{"formula": "Al2Hf4CN", "sg": "P-3m1, No. 164", "case": "biaxial ε_∥ = -2.4%, (0001) plane", "xc": "PBE", "remark": "doubtful", "energy relative to the unstrained cell [meV/atom]": 17.12}
{"formula": "Sn3SiC4", "sg": "P-43m, No. 215", "case": "biaxial ε_∥ = -0.75%, (001) plane", "xc": "PBE", "energy relative to the unstrained cell [meV/atom]": 1.363, "mean in-plane stress, positive in tension [GPa]": -1.919}
{"formula": "Sn4PbS5", "sg": "I4/mmm, No. 139", "case": "biaxial ε_∥ = +1.5%, (001) plane", "xc": "PET-OMAD-S (machine-learned potential)", "energy relative to the unstrained cell [meV/atom]": 5.042, "mean in-plane stress, positive in tension [GPa]": 2.121}
{"formula": "Cu3NbLi4O8", "sg": "C2/m, No. 12", "case": "biaxial ε_∥ = +3%, (001) plane", "xc": "MACE-MPA-0 (machine-learned potential)", "energy relative to the unstrained cell [meV/atom]": 10.90, "mean in-plane stress, positive in tension [GPa]": 5.573}
{"formula": "BaSr2Ti3O9", "sg": "P-3m1", "case": "+2.25% biaxial strain in the (0001) plane, other dimensions held", "xc": "rigid-ion Morse (force field)", "energy relative to the unstrained cell [meV/atom]": 15.28, "mean in-plane stress, positive in tension [GPa]": 8.361}
{"formula": "Ni3CoSi4", "sg": "Pmc2_1, No. 26", "case": "biaxial ε_∥ = +0.8%, (001) plane", "xc": "GFN1-xTB (tight binding)", "remark": "doubtful: it relaxed to a cell whose proportions differ from the given one's by over 8%", "energy relative to the unstrained cell [meV/atom]": 0.818, "mean in-plane stress, positive in tension [GPa]": 0.922}
{"formula": "WMoS4", "sg": "P-6m2", "case": "+1% biaxial strain in the (0001) plane", "xc": "PBE+D3(BJ)", "energy relative to the unstrained cell [meV/atom]": 2.995, "mean in-plane stress, positive in tension [GPa]": 2.884}
{"formula": "MoWN2", "sg": "P-3m1, No. 164", "case": "biaxial ε_∥ = -1%, (10-10) plane", "xc": "MACE-MPA-0 (machine-learned potential)", "energy relative to the unstrained cell [meV/atom]": 5.264, "mean in-plane stress, positive in tension [GPa]": -8.529}
{"formula": "h-BN", "sg": "P6_3/mmc, No. 194", "case": "[1-100] axis strained uniaxially by +1.2%", "xc": "GFN1-xTB (tight binding)", "energy relative to the unstrained cell [meV/atom]": 3.142, "uniaxial stress, positive in tension [GPa]": 9.113}
{"formula": "BiSbSeTe2", "sg": "P21/m", "case": "+1.6% biaxial strain in the (010) plane", "xc": "SevenNet-0+D3(BJ) (machine-learned potential)", "energy relative to the unstrained cell [meV/atom]": 2.721, "mean in-plane stress, positive in tension [GPa]": 0.831}
{"formula": "Cd4ZnS3Se2", "sg": "R3m", "case": "+2.4% biaxial strain in the (0001) plane", "xc": "MACE-MPA-0 (machine-learned potential)", "energy relative to the unstrained cell [meV/atom]": 7.535, "mean in-plane stress, positive in tension [GPa]": 1.853}
{"formula": "SnSi2Ge3", "sg": "I-4m2, No. 119", "case": "(001) biaxial strain, ε_∥ = +3%, ε_⊥ = 0", "xc": "GFN1-xTB (tight binding)", "energy relative to the unstrained cell [meV/atom]": 20.38, "mean in-plane stress, positive in tension [GPa]": 4.069}